Calculated properties

(NH4)2OsBr6 (I4/mmm) by r2SCAN+rVV10 shifted to the HSE06 gap → computed onset energy in excess of the band gap Eg 1.20 eV, photon energy at which the direct absorption coefficient reaches 10 μm⁻¹ 2.56 eV, direct absorption coefficient at 589 nm 0.76 per μm, ideal solar cell efficiency for a 0.5 μm thick absorber with direct absorption only 9.0 %
Na₂DyTmSe₄ (P2/m, #10) by r2SCAN+rVV10 shifted to the HSE06 gap (remark: 4f levels left out) → computed onset energy in excess of the band gap Eg 0.98 eV, photon energy at which the direct absorption coefficient reaches 10 μm⁻¹ 3.70 eV, direct absorption coefficient at 589 nm 0.00 per μm, ideal solar cell efficiency for a 0.5 μm thick absorber with direct absorption only 0.9 %
GaSiAsSe (P3m1, #156) by r2SCAN+rVV10 shifted to the HSE06 gap → computed onset energy in excess of the band gap Eg 0.95 eV, photon energy at which the direct absorption coefficient reaches 10 μm⁻¹ 2.90 eV, direct absorption coefficient at 589 nm 0.63 per μm, ideal solar cell efficiency for a 0.5 μm thick absorber with direct absorption only 12.1 %
CaSc₂SiN₄ (Cmcm, #63) by r2SCAN shifted to the HSE06 gap → computed onset energy in excess of the band gap Eg 0.58 eV, photon energy at which the direct absorption coefficient reaches 10 μm⁻¹ 3.66 eV, direct absorption coefficient at 589 nm 0.00 per μm, ideal solar cell efficiency for a 0.5 μm thick absorber with direct absorption only 5.7 %
Ag₂ZnGeTe₄ (I4̄, #82) by r2SCAN+rVV10 shifted to the HSE06 gap → computed onset energy in excess of the band gap Eg 0.14 eV, photon energy at which the direct absorption coefficient reaches 10 μm⁻¹ 1.68 eV, direct absorption coefficient at 589 nm 35 per μm, ideal solar cell efficiency for a 0.5 μm thick absorber with direct absorption only 26.9 %
3R-NbS2 (R3m) by r2SCAN+rVV10 shifted to the HSE06 gap → computed onset energy in excess of the band gap Eg 0.11 eV, photon energy at which the direct absorption coefficient reaches 10 μm⁻¹ 0.71 eV, direct absorption coefficient at 589 nm 13 per μm, ideal solar cell efficiency for a 0.5 μm thick absorber with direct absorption only 17.9 %
Rb₂N₂F (C2/m, #12) by r2SCAN shifted to the HSE06 gap → computed onset energy in excess of the band gap Eg 0.32 eV, photon energy at which the direct absorption coefficient reaches 10 μm⁻¹ 1.64 eV, direct absorption coefficient at 589 nm 48 per μm, ideal solar cell efficiency for a 0.5 μm thick absorber with direct absorption only 22.4 %
CsKPb2As2 (P3m1) by r2SCAN shifted to the HSE06 gap+SOC → computed onset energy in excess of the band gap Eg 0.08 eV, photon energy at which the direct absorption coefficient reaches 10 μm⁻¹ 1.52 eV, direct absorption coefficient at 589 nm 23 per μm, ideal solar cell efficiency for a 0.5 μm thick absorber with direct absorption only 11.9 %
Rb2FeSe2 (Ibam) by r2SCAN+rVV10 shifted to the HSE06 gap → computed onset energy in excess of the band gap Eg 0.05 eV, photon energy at which the direct absorption coefficient reaches 10 μm⁻¹ 2.89 eV, direct absorption coefficient at 589 nm 0.00 per μm, ideal solar cell efficiency for a 0.5 μm thick absorber with direct absorption only 5.4 %
ZrBr2 (P-1) by r2SCAN+rVV10 shifted to the HSE06 gap → computed onset energy in excess of the band gap Eg 0.07 eV, photon energy at which the direct absorption coefficient reaches 10 μm⁻¹ 1.19 eV, direct absorption coefficient at 589 nm 4.3 per μm, ideal solar cell efficiency for a 0.5 μm thick absorber with direct absorption only 30.0 %
Fe₅O₂F₈ (P2₁/c, #14) by r2SCAN+U shifted to the HSE06 gap → computed onset energy in excess of the band gap Eg 1.30 eV, photon energy at which the direct absorption coefficient reaches 10 μm⁻¹ 3.19 eV, direct absorption coefficient at 589 nm 0.00 per μm, ideal solar cell efficiency for a 0.5 μm thick absorber with direct absorption only 2.5 %
Sr2LuWO6 (C2/m) by r2SCAN+U shifted to the HSE06 gap → computed onset energy in excess of the band gap Eg 1.60 eV, photon energy at which the direct absorption coefficient reaches 10 μm⁻¹ 2.89 eV, direct absorption coefficient at 589 nm 0.27 per μm, ideal solar cell efficiency for a 0.5 μm thick absorber with direct absorption only 7.4 %